Computed values

Q: What does r2SCAN meta-GGA give for an In atom (bonded to 5 O; 3.58 Å from the defect) at an O vacancy holding one H (charge +1; as H on metal; the missing O was bonded to 1 In and 2 Zn; nearest metals In at 1.8 Å, Zn at 2.1 Å, Zn at 2.7 Å, In at 3.6 Å and In at 3.6 Å) in amorphous oxide of In and Zn in the atomic ratio 5:1 (remark: not checked against measurements; a learned potential made the glass; without the cell's charged background, about 0.2 eV higher per unit of positive charge; with the core hole its sign may differ)?
A: The initial-state In 1s core-level shift (CLS) from the mean In binding energy in the defect-free film is 0.24 eV and the change in the atom's initial-state In 1s binding energy on introducing the defect is 0.21 eV.

Q: What does RPBE//rev-vdW-DF2 give for Cl transfer from Al(N(CH3)2)3Cl* to the Al/Sc-terminated Al3Sc(111) surface to give Al(N(CH3)2)3* and Cl*?
A: The reaction barrier measured from the adsorbed reactant is 0.40 eV.

Q: What does r²SCAN+rVV10 give for Ca-alloyed SrTiO3 perovskite with 4 Ca on the Sr sublattice per 8 formula units (one quasi-random cell, (001) film clamped to the lattice of SrRuO3, space group Pm) (remark: not checked against measurements; for one orientation of the dopants)?
A: The maximum O displacement from the ideal position is 0.41 angstrom.

Q: What does r2SCAN meta-GGA give for an O atom (bonded to 3 In; to 4 In without the defect; 3.57 Å from the defect) at interstitial H (charge -1; as a hydroxyl; nearest metals In at 2.4 Å, In at 2.5 Å, In at 2.6 Å, Ga at 2.9 Å and In at 2.9 Å) in amorphous In-Ga oxide (In:Ga = 3:1) (remark: such values missed their lab check; a learned potential made the glass; it may ionize in a larger cell; metals trap two of the electrons, and in HSE06 such forms are almost never as stable as charge +1)?
A: The ¹⁷O quadrupole coupling C_Q (eQV_zz/h) is 5.18 MHz and the quadrupole asymmetry parameter η is 0.37.

Task: estimate the RPBE at r²SCAN's lattice result for N_O in monoclinic Ga1 In1 O4 Zn1 in P2/m (Ga and Zn ordered in rows, charge +4, C1 symmetry, local vibrational mode: the 2nd highest of 3 found about its light atoms, an asymmetric O-N-O stretch) (remark: its lab check passed, but had no case like this; further local modes may be missing).
Answer: harmonic vibrational wavenumber 896 1/cm

Task: estimate the LAK ΔSCF on r²SCAN geometries result for an Al atom (bonded to 4 O at 1.75 to 1.92 Å; 2.8 Å from the defect's centre; 3.3 Å into the amorphous Al2O3 from the electrode's outer plane) at an O vacancy (1.9 Å into the amorphous Al2O3 from the electrode's outer plane) in a stack of TiN(001)–amorphous Al2O3–TiN(001) junction with O added at an areal density of 5.2 nm⁻² (remark: atoms' shifts narrowly missed their lab check; one small model of the interface; the stack has a lower, rebuilt form; the frozen core made Al's shifts 12% off in test molecules).
Answer: Al 2p chemical shift relative to the same atom in the absence of the defect 0.66 eV

Q: What does PBE0-D3(BJ)//ωB97X-D3(BJ) give for the reaction C3F3(g) + e⁻ → CF2C⁻(g) + CF(g) (parent molecule: trifluoropropargyl radical) (remark: not checked against measurements)?
A: The thermochemical threshold at 0 K is 3.34 eV.

Task: estimate the rev-vdW-DF2 result for Ta(NH2)Br_ad + H_ad → Ta(NH2)_ad + HBr_ad on TaN(10-11) (ε phase, N-terminated) (remark: this method missed its lab check; probably too high; no saddle, and the path may rise further).
Answer: ΔE_max of the proposed path vs. separately adsorbed reactants 3.35 eV